Calculated properties

Crystal	Symmetry	Case	Functional	Remark	Result
gaseous methane (CH4)	-	C atom (bonded to 4 H), isolated molecule	r2SCAN+rVV10	-	length of the C–H bond 1.09 Å
gaseous CdMe	-	name: methylcadmium	binary-encounter-Bethe (BEB) theory on Hartree-Fock orbitals with an ωB97M-V threshold	not checked against measurements	total electron ionization (EI) cross-section maximum 7.88 Å²; peak position of the electron-impact ionization cross section 69 eV
pair of neutral I and Cs atoms in vacuum	-	lowest electronic state found, spin-unrestricted	scalar-relativistic r2SCAN	-	Nα − Nβ at R = 0.35 Å 2; Nα − Nβ at R = 0.4 Å 2; Nα − Nβ at R = 0.45 Å 2; Nα − Nβ at R = 0.5 Å 2; Nα − Nβ at R = 0.7 Å 0.00; Nα − Nβ at R = 0.8 Å 4
the gas-phase reaction CoCp(CO)(N2) → CoCp(N2) + CO	-	-	a collision-limit estimate on PBE0-D3(BJ)	not checked against measurements; a ground state's spin is unsure	upper limit of log10 k∞ (k∞ in s⁻¹) at 200 °C 5.9; upper limit of log10 k∞ (k∞ in s⁻¹) at 300 °C 8.1; upper limit of log10 k∞ (k∞ in s⁻¹) at 400 °C 9.7
low-density a-InGaZnO₄ (ρ = 5.24 g/cm³)	-	O atom (neighbours Ga at 1.89 Å (which has 4 O), Ga at 1.96 Å (4 O), Ga at 2.01 Å (4 O); 1.77 Å from the defect) at an O vacancy (charge +2; the missing O was bonded to 2 Ga and 1 Zn; nearest metals Ga at 1.8 Å, Ga at 2.0 Å, Zn at 2.3 Å, Zn at 3.0 Å and Zn at 3.7 Å)	LAK ΔSCF on r2SCAN geometries	not checked against measurements; a learned potential made the glass; includes a lasting rearrangement of the glass; without the cell's charged background, about 0.2 eV higher per unit of positive charge	XPS chemical shift ΔEb of the O 1s level relative to its mean in the defect-free film 0.72 eV
gas-phase ion-pair formation e⁻ + RhMe(CO) → RhMe⁻ + CO⁺ + e⁻	-	-	PBE0-D3(BJ)//ωB97X-D3(BJ)	not checked against measurements	minimum energy thermochemically required for the reaction at 0 K 15.31 eV
clean Ru(0001)	-	reaction Ru(tmm)(CO)3 → Ru(tmm)(CO)2* + CO* (Ru(tmm)(CO)3 = tricarbonyl(trimethylenemethane)ruthenium) at a full inhibitor layer of 1-hexyne (bound by BuCCH → C6H9* + ½ H2; 6.3 per nm²), less one molecule per cell,, 1.57 nm² cell	r2SCAN+rVV10	not checked against measurements; other bonds change too; the top may be a constrained point on the way into the layer	transition-state level, with the zero of energy at the separated reactants 2.93 eV; shift of the transition-state energy by the inhibitor, inhibited less uninhibited surface, each at its best site 6.86 eV
normally bonded Si-Si pair close to the interface in SiO₂-on-Si(001) model 3	-	1.6 Å into the Si from interface 1, total charge 0, reaction: Si-Si + H2 → Si-H + H-Si	HISS	one path at one site in one model; the reactants have a lower arrangement; not checked against measurements	energy change from the isolated neutral site and gaseous H₂ to the initial state 0.81 eV
gaseous InF3(thf)	-	name: trifluoro(tetrahydrofuran)indium	ωB97M-V//ωB97X-D3(BJ)	-	contribution of indium 5s atomic orbitals to the molecular orbital holding the excess electron in the dissociated anion 49 %; contribution of indium 5p atomic orbitals to the molecular orbital holding the excess electron in the dissociated anion 23 %; contribution of fluorine 2p atomic orbitals to the molecular orbital holding the excess electron in the dissociated anion 22 %; proportion of the fragmented anion's extra-electron orbital not accounted for by shells occupied in the isolated atoms 6 %; root-mean-square (RMS) radius of the attached electron's orbital in the fragmented anion 1.8 Å
a free-standing (100) film of 2 cation layers cut from polar orthorhombic (Pca21) ZrO2	-	polar axis c, in-plane lattice relaxed, with areas as cut, bare	r2SCAN+rVV10	not checked against measurements	E_rel of the parent crystal (reference: bulk monoclinic P21/c) 34.8 meV per cation
one Mo adatom on free-standing graphene with an isolated C vacancy at a biaxial tensile strain of 2%	-	-	rev-vdW-DF2 on r2SCAN+rVV10 geometries	not checked against measurements; leaving the opening costs more	ΔE‡ for passage through the sheet, relative to the landing site 3.70 eV
methylated amorphous SiO₂ with 2.8 Si-CH₃/nm² and 1.4 OH/nm² (model of SiOCH)	-	reaction O-H* + Mo(NtBu)2(NMe2)2 → O-Mo(NtBu)(NHtBu)(NMe2)2* (Mo(NtBu)2(NMe2)2 = bis(tert-butylimido)bis(dimethylamido)molybdenum), 1.45 nm² cell	rev-vdW-DF2//r2SCAN+rVV10	not checked against measurements; one patch of a glass that a learned potential made; the slab may have a lower form	ΔEr for forming the adsorbed products from the non-interacting reactants -1.12 eV
interstitial Y in amorphous Al₂O₃	-	charge +3, mean over cells' lowest sites	DFT (r2SCAN)	a learned potential made the glass	net atomic charge of Y from Bader analysis 2.27 e; net spin moment 0 Bohr magnetons
WCl₆ on Si₀.₅Ge₀.₅(100)-(2×1):H, one H on every dimer atom	-	coverage 0.82 per nm², intact	r2SCAN+rVV10	the gap nearly closes, so it's sensitive to the cell and method; one random arrangement of the alloy	E_def,surf 0.01 eV; adsorbate distortion energy 0.01 eV; interaction energy of the deformed adsorbate and surface -0.66 eV; Ec^nl contribution to E_ads -0.42 eV
Cl-doped Rh(100) (one substitutional dopant, site 1.8 Å below the surface)	-	-	r2SCAN+rVV10 on rescaled rev-vdW-DF2 geometries	the same calculation in rev-vdW-DF2 missed its lab check on pure metals; metastable, as the impurity lies over 1 eV lower away from the site	reaction energy for substituting Cl for Rh, consuming HCl(g) and yielding ½ H₂(g) and Rh(s) 3.71 eV; E_seg (vs. equivalent site 3.7 Å deep, negative when this site is preferred) 0.15 eV
P21/c-phase Hf₀.₅Zr₀.₅O₂ with 3.12% of the cation sites taken by Gd and 1.56% of the anion sites taken by F	-	stress-free, one quasi-random Zr16Hf15GdO63F cell	DFT (PBEsol)	-	mean static dielectric constant at fixed strain 19.3; smallest principal component of the clamped static dielectric tensor 15.9; intermediate principal static dielectric constant at constant strain 20.2; ε_max^S (static, largest principal value) 21.9
gas-phase reaction BBr3(NHMe2) → BBr3 + HNMe2	-	-	r2SCAN-D4//PBE0-D3(BJ)	this method missed its lab check	BDE_298 134.5 kJ/mol
clean Cu(111)	-	ordered monolayer of the thiol C10H5F17S (R-SH → RS* + ½ H2, R = 1H,1H,2H,2H-perfluorodecyl), 3.04 molecules per nm², 1 per cell	rev-vdW-DF2	without the metal adatoms that real thiolates bind	number of gauche torsions along the tails, Ng 0 per cell; average number of bonds formed with the substrate 2 per molecule; mean molecule–substrate sulfur–copper bond distance 2.29 Å
C15 LaNi₂	-	r2SCAN structure	r2SCAN + Boltzmann transport with a constant relaxation time	this method missed its lab check on Hall coefficients for a constant mean free path	normal Hall coefficient at 295 K (low field, negative for n-type conduction) 2.77 ×10⁻¹⁰ m³/C
tetragonal BaPdSi₃	I4mm	r2SCAN structure	DFT (PBEsol)	-	ρ₀λ product along a (constant mean free path approximation) 12.9 ×10⁻¹⁶ Ω m²; ρ₀λ product along c (constant mean free path approximation) 24.5 ×10⁻¹⁶ Ω m²; resistivity × mean free path (constant MFP, based on direction-averaged conductivity) 15.4 ×10⁻¹⁶ Ω m²
BPSG with an atomic ratio B:P:Si = 3:2:14 (modeled as Si₂₈B₆P₄O₇₅)	-	one HF molecule	transition-state theory on PBE0-D3(BJ) on r2SCAN+rVV10 geometries	not checked against measurements; the glass is a bond-switching model; may hold only below about 10^1 Pa; for the intact gas, which may also react with the glass; uncertain by an order of magnitude or more; a real film may be far more permeable	5-cell median of log₁₀ permeability at 25 °C in the dilute limit, with permeability in mol·m/(m²·s·Pa) -16.3
Si-N cleavage reaction in silicon nitride wet etching by aqueous OH⁻ (model cluster Si(NH₂)₂F-NHSiH₃)	-	2 further explicit waters, etchant at 1 mol/L, associative path	DLPNO-CCSD(T)/CBS//B3LYP-D4 plus ωB97M-V/SMD solvation	this method missed its lab check; the change with temperature is unreliable; ωB97M-V's Si-N barriers are far below those from measured etch rates	log10 k (Eyring, per bond, k in s⁻¹, 80 °C, 1 M etchant) 3.5
F on O's site in amorphous In-Ga-Zn oxide (In:Ga:Zn = 3:2:1)	-	at an O site originally bonded to Ga at 1.98 Å, Ga at 2.11 Å, In at 2.12 Å, In at 2.19 Å	DFT (r2SCAN)	a learned potential made the glass; not checked against measurements; one site in one model	V_O filling energy per ½F₂ (charge 0 vacant, +1 occupied, εF at the CBM, negative if energy is released) -4.69 eV; V_O filling energy per ½F₂ (charge +2 vacant, +1 occupied, εF at the CBM, negative if energy is released) -4.50 eV
F at the Σ19 (116)[1-10] symmetric tilt grain boundary in bcc Mo	-	interstitial, 3.27 solute atoms per nm²	r2SCAN + Landauer transport	this method missed its lab check on pure metals' clean boundaries; the solute changed the boundary's structure; may not be converged	impurity-induced excess boundary resistance (resistance × area) 0.077 fΩ m²; area-specific resistance 0.928 fΩ m²; electron reflection coefficient R (mean) 53.5 %; area-normalized Landauer conductance 0.5767 ×10¹⁵ S/m²